{"compound": "an isolated pair of neutral Na and Re atoms", "system": "lowest electronic state found, classical scattering by the repulsive part of the potential, by centre-of-mass energy", "method": "scalar-relativistic ωB97M-V", "remark": "not checked against measurements", "momentum-transfer cross section (at 100 eV) [Å²]": 3.64, "momentum-transfer cross section (at 300 eV) [Å²]": 2.14, "momentum-transfer cross section (at 1000 eV) [Å²]": 1.10, "momentum-transfer cross section (at 3000 eV) [Å²]": 0.553}
{"compound": "free pair of neutral scandium and gold atoms", "system": "lowest state found, classical two-body scattering using the repulsive portion of V(R), COM collision energy", "method": "scalar-relativistic MP2", "remark": "not checked against measurements", "momentum-transfer cross section (at 100 eV) [Å²]": 4.34}
{"compound": "free pair of neutral neon and chlorine atoms", "system": "lowest state found, classical two-body scattering using the repulsive portion of V(R), COM collision energy", "method": "scalar-relativistic MP2", "remark": "not checked against measurements; less sure, as one determinant describes the pair poorly", "momentum-transfer cross section (at 1000 eV) [Å²]": 0.601, "momentum-transfer cross section (at 3000 eV) [Å²]": 0.238}
{"compound": "free pair of neutral zinc and antimony atoms", "system": "lowest state found, classical two-body scattering using the repulsive portion of V(R), COM collision energy", "method": "scalar-relativistic PBE0", "remark": "not checked against measurements", "momentum-transfer cross section (at 100 eV) [Å²]": 4.44, "momentum-transfer cross section (at 300 eV) [Å²]": 2.86, "momentum-transfer cross section (at 1000 eV) [Å²]": 1.58, "momentum-transfer cross section (at 3000 eV) [Å²]": 0.832}
{"compound": "an isolated pair of neutral Y and Hg atoms", "system": "lowest electronic state found, classical scattering by the repulsive part of the potential, by centre-of-mass energy", "method": "scalar-relativistic LDA", "remark": "not checked against measurements", "momentum-transfer cross section (at 100 eV) [Å²]": 5.37, "momentum-transfer cross section (at 300 eV) [Å²]": 3.46, "momentum-transfer cross section (at 1000 eV) [Å²]": 2.00, "momentum-transfer cross section (at 3000 eV) [Å²]": 1.10}
{"compound": "free pair of neutral fluorine and thallium atoms", "system": "lowest state found, classical two-body scattering using the repulsive portion of V(R), COM collision energy", "method": "scalar-relativistic r2SCAN", "remark": "not checked against measurements", "momentum-transfer cross section (at 100 eV) [Å²]": 3.46, "momentum-transfer cross section (at 300 eV) [Å²]": 2.10, "momentum-transfer cross section (at 1000 eV) [Å²]": 1.08, "momentum-transfer cross section (at 3000 eV) [Å²]": 0.528}
{"compound": "free pair of neutral sodium and iodine atoms", "system": "lowest state found, classical two-body scattering using the repulsive portion of V(R), COM collision energy", "method": "scalar-relativistic PBE0", "remark": "not checked against measurements", "momentum-transfer cross section (at 100 eV) [Å²]": 3.72, "momentum-transfer cross section (at 300 eV) [Å²]": 2.23, "momentum-transfer cross section (at 1000 eV) [Å²]": 1.11, "momentum-transfer cross section (at 3000 eV) [Å²]": 0.520}
{"compound": "free pair of neutral silicon and selenium atoms", "system": "lowest state found, classical two-body scattering using the repulsive portion of V(R), COM collision energy", "method": "scalar-relativistic ωB97M-V", "remark": "not checked against measurements", "momentum-transfer cross section (at 100 eV) [Å²]": 3.44, "momentum-transfer cross section (at 300 eV) [Å²]": 1.97, "momentum-transfer cross section (at 1000 eV) [Å²]": 0.991, "momentum-transfer cross section (at 3000 eV) [Å²]": 0.458}
{"compound": "free pair of neutral xenon and lead atoms", "system": "lowest state found, classical two-body scattering using the repulsive portion of V(R), COM collision energy", "method": "scalar-relativistic ωB97M-V", "remark": "not checked against measurements", "momentum-transfer cross section (at 100 eV) [Å²]": 6.49, "momentum-transfer cross section (at 300 eV) [Å²]": 4.14, "momentum-transfer cross section (at 1000 eV) [Å²]": 2.39, "momentum-transfer cross section (at 3000 eV) [Å²]": 1.32}
{"compound": "free pair of neutral carbon and tin atoms", "system": "lowest state found, classical two-body scattering using the repulsive portion of V(R), COM collision energy", "method": "scalar-relativistic r2SCAN", "remark": "not checked against measurements", "momentum-transfer cross section (at 100 eV) [Å²]": 2.72, "momentum-transfer cross section (at 300 eV) [Å²]": 1.56, "momentum-transfer cross section (at 1000 eV) [Å²]": 0.759, "momentum-transfer cross section (at 3000 eV) [Å²]": 0.330}
{"compound": "free pair of neutral potassium and nickel atoms", "system": "lowest state found, classical two-body scattering using the repulsive portion of V(R), COM collision energy", "method": "scalar-relativistic r2SCAN", "remark": "not checked against measurements", "momentum-transfer cross section (at 100 eV) [Å²]": 3.02, "momentum-transfer cross section (at 300 eV) [Å²]": 1.82, "momentum-transfer cross section (at 1000 eV) [Å²]": 0.987, "momentum-transfer cross section (at 3000 eV) [Å²]": 0.480}
{"compound": "an isolated pair of neutral Te and Re atoms", "system": "lowest electronic state found, classical scattering by the repulsive part of the potential, by centre-of-mass energy", "method": "scalar-relativistic PBE0", "remark": "not checked against measurements", "momentum-transfer cross section (at 100 eV) [Å²]": 5.75, "momentum-transfer cross section (at 300 eV) [Å²]": 3.74, "momentum-transfer cross section (at 1000 eV) [Å²]": 2.14, "momentum-transfer cross section (at 3000 eV) [Å²]": 1.20}